Computed values

Compound & Space group & System & Method & Remark & Result \\
\hline
TaV$_{2}$ Laves phase & Fd$\bar{3}$m, no. 227 & - & PBEsol & - & density of states within about 0.4 eV of the Fermi level 1.308 states/eV per atom \\
Zr$_{3}$SSe$_{4}$Te & P3m1, no. 156 & As replacing S (AsS), 1 in 4 & r²SCAN+D3(BJ) & - & lattice constant a 3.790 Å; lattice constant c 18.80 Å; mean distance from the doped site to its 3 nearest neighbours 2.616 Å; change in volume per atom 0.184 % \\
Ag$_{2}$Cu$_{7}$ & Immm, no. 71 & (110) surface, 8.4 Å film & r²SCAN-L & doubtful: it includes the strain energy of another functional's geometry & surface energy 1.18 J/m2 \\
LiLa2FeO6 & R-3 & - & r2SCAN & not the ground state & lattice constant a 5.446 Å; lattice constant c 13.09 Å \\
Mg$_{4}$La$_{5}$Ag & P4/mmm, no. 123 & neutral Mg-on-Ag antisite (MgAg), 40-atom cell & r2SCAN & - & density of states within about 0.4 eV of the Fermi level 0.997 states/eV per atom \\
Mn3Ru3ZnP4 & P-6m2 & B substituting for P (9-fold site), 1 in 12 & PBEsol & - & substitution energy 0.86 eV \\
SnGe7 & R3 & In substituting for Ge (site 1 of 3), 1 in 28 & vdW-DF3-opt2 & - & density of states within about 0.4 eV of the Fermi level 0.258 states/eV per atom \\
ScSbO$_{4}$ & I4$_{1}$md, no. 109 & neutral Sc monovacancy (VSc), 24-atom cell & r2SCAN & - & mean outward shift of the defect site's first shell of neighbours 0.081 Å; largest shift of a host atom 0.320 Å \\
Cr$_{4}$SnS$_{8}$ & F$\bar{4}$3m, no. 216 & (001) surface, 10.0 Å film & TM & doubtful & work function 5.23 eV \\
Mg7Sn & I4/mmm & In substituting for Sn, 1 in 9 & r2SCAN & - & lattice constant a 4.459 Å; lattice constant c 18.11 Å; mean distance from the doped site to its 12 nearest neighbours 3.142 Å; change in volume per atom -0.107 % \\
Ti$_{5}$ReMo$_{2}$ & Pmm2, no. 25 & - & r2SCAN & - & energy of formation -0.12 eV/atom \\
SrB2PtO6 & R-3 & Ge substituting for B, 25% Ge & HISS & doubtful & calculated widest gap near the Fermi level 2.449 eV \\
NbCoCuIn & F$\bar{4}$3m, no. 216 & (110) surface, 6.5 Å film & r²SCAN+rVV10 & - & work function 4.59 eV \\
Hf2VS6 & R-3 & sheet, 2 layers & r²SCAN+D3(BJ) & - & work function 6.31 eV \\
Ti$_{2}$Ni$_{3}$Cu & P$\bar{3}$m1, no. 164 & neutral Cu monovacancy (VCu), 36-atom cell, from the pure elements & r2SCAN & - & defect formation energy 1.79 eV \\
Hf$_{12}$ZrAl$_{3}$ & P4/mmm, no. 123 & neutral Al-on-Hf antisite (AlHf) (site 4 of 5), 32-atom cell, from the pure elements & r2SCAN & - & defect formation energy -0.62 eV \\